First-principles data

With SevenNet-l3i5 (machine-learned potential), we obtain for P at the O position (P_O) in La2O (space group P4/mmm, #123) (1-in-8 replacement) a substitution energy of 3.2 eV. Calculations on the (100) surface of Na3LiWO5 (space group P-1, #2) (10.4 Å thick) with HSE06 hybrid DFT yield a calculated band gap of 3.6 eV. With r2SCAN meta-GGA, we obtain for a neutral Ge vacancy (V_Ge) in HfFe4Ge2 (space group P4_2/mnm, #136) (supercell size: 28 atoms) a mean outward shift of the defect site's first shell of neighbours of -0.240 Å and a largest shift of a host atom of 0.549 Å. Calculations on a neutral Si interstitial (Si_i) in SnSi13 (space group I-4m2, #119) (supercell of 28 atoms, under tin-rich conditions) with r2SCAN meta-GGA yield a defect formation energy of 3.7 eV. With DFT (PBEsol), we obtain for a neutral W vacancy (V_W) (next to 4 Mo and 4 Ta) in TaW4Mo3 (space group Pmmm, #47) (supercell size: 32 atoms) a density of states within about 0.4 eV of the Fermi level of 0.522 states/eV per atom. Calculations on Sr2AgPdNi8 (space group P-6m2, #187) with DFT (PBEsol) yield an energy of formation of 0.0 eV/atom. Calculations on TiVMo2Pd2 (space group Imma, #74) with r2SCAN+SOC yield an energy of formation of -0.3 eV/atom. Calculations on the (110) surface of NbAs2 (space group C2/m, #12) (9.3 Å thick) with r2SCAN meta-GGA yield a surface energy of 1.4 J/m2. With SevenNet-0 (machine-learned potential), we obtain for YWN3 (space group C2/m) (remark: doubtful: it relaxed to a cell whose proportions differ from the given one's by over 8%) a bulk modulus of 118 GPa. Calculations on a neutral W vacancy (V_W) in WMo5C3 (space group Cm, #8) (supercell size: 36 atoms) with r2SCAN meta-GGA yield a density of states within about 0.4 eV of the Fermi level of 0.475 states/eV per atom. With PET-OMat-S (machine-learned potential), we obtain for V3NiPt (space group Cmcm, #63) an energy of formation of -0.3 eV/atom. Calculations on Sb substituting for As (site 3 of 5) in Al2B4PAs5 (space group Cm) (1 in 15) with MN12-SX yield a calculated widest gap near the Fermi level of 1.183 eV and a calculated gap between filled and empty levels of 1.183 eV.